a Ga vacancy with added 3 H near the interface of amorphous SiO2 on amorphous InGaZnO4 (model 2) (2.4 angstroms inside the InGaZnO4 (amorphous) from interface 1) was studied in DFT-HSE06 (remark: one site in one model; this method missed its lab check), where its isotropic O-17 hyperfine coupling of the atom with the most spin (charge state +4) equals -42.5 MHz.

Within DFT-HSE06, an O dangling bond (backed by one Ge) near the interface of GeO2 on Ge(001) (5.0 angstroms inside the GeO2 (amorphous) from interface 2) (remark: one site in one model; this method missed its lab check) is found to have an isotropic O-17 hyperfine coupling of the atom with the most spin (charge state 0) of -34.7 MHz.

an O dangling bond (backed by two Hf) near the interface of amorphous HfO2 on monolayer MoS2 (1.2 angstroms inside the HfO2 (amorphous) from interface 1) was studied in HSE06+D3(BJ) (remark: one site in one model; this method missed its lab check), where its isotropic O-17 hyperfine coupling of the atom with the most spin (charge state 0) equals -42.8 MHz.

Within DFT-HSE06, interstitial-type O defect near the boundary of non-crystalline Al2O3 on non-crystalline InGaZnO4 (within amorphous InGaZnO4, 0.5 Å off interface 1, attached to 1 O in charge state q = +2, to 2 Ga and 1 Zn in charge state q = -2) (remark: one site in one model; this method missed its lab check) is found to have an isotropic O-17 hyperfine coupling of the atom with the most spin (charge state +1) of -56.6 MHz.

zinc on the hafnium site near the interface of a-HfO2 on a-InGaZn4O7 (z = 1.0 Å into a-HfO2 (z = 0 at interface 1), bonding neighbors: 5 O) was studied in DFT-HSE06 (remark: one site in one model; this method missed its lab check), where its isotropic O-17 hyperfine coupling of the atom with the most spin (charge state -1) equals -56.7 MHz.

Within DFT-HSE06, Mg_Ga-H complex near the a-HfO2/a-InGa3Zn2O8 interface (2.9 angstroms inside the InGa3Zn2O8 (amorphous) from interface 1) (remark: one site in one model; this method missed its lab check) is found to have an isotropic O-17 hyperfine coupling of the atom with the most spin (charge state +1) of -60.0 MHz.

Within DFT-HSE06, interstitial O near the interface of amorphous Al2O3 on amorphous InGaZn4O7 (5.4 Å into the amorphous Al2O3 from interface 2, bonded to 1 O at charge +2, bonded to 4 Al at charge -2) (remark: one site in one model; its depth differs with its charge; this method missed its lab check) is found to have an isotropic O-17 hyperfine coupling of the atom with the most spin (charge state -1) of -50.3 MHz.

Within DFT-HSE06, interstitial O near the interface of amorphous Al2O3 on amorphous InGa3Zn2O8 (2.9 Å into the amorphous Al2O3 from interface 2, bonded to 2 O at charge +2, bonded to 3 Al at charge -2) (remark: one site in one model; this method missed its lab check) is found to have an isotropic O-17 hyperfine coupling of the atom with the most spin (charge state +1) of -56.4 MHz.

H_i near the Al2O3/Al0.25Ga0.75N(0001) interface (Ga-face (0001) Al0.25Ga0.75N/amorphous Al2O3 interface 1, 3.8 Å on the a-Al2O3 side, bonded to 1 O in charge state +1, to 2 Al in charge state -1) was studied in DFT-HSE06 (remark: one site in one model; this method missed its lab check), where its isotropic O-17 hyperfine coupling of the atom with the most spin (charge state 0) equals -130.9 MHz.

Within DFT-HSE06, N on O's site with added H near the interface of amorphous Al2O3 on bixbyite In2O3(001) (0.1 Å into the bixbyite In2O3 from interface 1) (remark: one site in one model; the passivant doesn't stay bonded at the defect; this method missed its lab check) is found to have an isotropic O-17 hyperfine coupling of the atom with the most spin (charge state +3) of -53.0 MHz.

missing O atom with Cl added, near the boundary of amorphous HfO2 on amorphous In2O3 (2.4 angstroms inside the In2O3 (amorphous) from interface 1) was studied in DFT-HSE06 (remark: one site in one model; this method missed its lab check), where its isotropic O-17 hyperfine coupling of the atom with the most spin (charge state +2) equals -54.5 MHz.

interstitial-type O defect near the boundary of non-crystalline HfO2 on non-crystalline InGaZnO4 (interface 1, depth 3.9 Å into a-HfO2, CN(Hf) = 3 and CN(O) = 1 for charge +2, CN(Hf) = 3 for charge -2) was studied in DFT-HSE06 (remark: one site in one model; this method missed its lab check), where its isotropic O-17 hyperfine coupling of the atom with the most spin (charge state +1) equals -54.0 MHz.

an O vacancy with added S near the interface of amorphous HfO2 on amorphous In3GaZn2O8 (0.1 Å into the amorphous HfO2 from interface 1) was studied in DFT-HSE06 (remark: one site in one model; this method missed its lab check), where its isotropic O-17 hyperfine coupling of the atom with the most spin (charge state +1) equals -76.5 MHz.